First-principles data

crystal; space group; method; K0 [GPa]
C7Si5; C2; PBEsol; 222